Simulation summary

## Cu2ZnGeTe2S2 in P1, (010) surface
r2SCAN meta-GGA results
surface energy: 0.4 J/m²